DFT results

According to transition-state theory on r2SCAN+rVV10, the reaction [C4H3S]* + Ru(tmm)(CO)3 → [C4H3S]Ru(tmm)(CO)2* + CO (Ru(tmm)(CO)3 = tricarbonyl(trimethylenemethane)ruthenium) at a full inhibitor layer of thiophene (bound by thiophene → C4H3S* + ½ H2; 4.7 per nm²) on Cu(111) (clean surface) (1.48 nm² cell, gas at 10 Pa) (remark: not checked against measurements; a higher saddle may lie on the way; from a constrained structure, not a true saddle; other bonds change too; the constraint may raise the top; with estimated vibrations) has a log10 of the net rate per site in s⁻¹, ignoring competing reactions (150 °C) of -21.8, a log10 of the net rate per site in s⁻¹, ignoring competing reactions (250 °C) of -17.9 and a log10 of the net rate per site in s⁻¹, ignoring competing reactions (350 °C) of -15.1.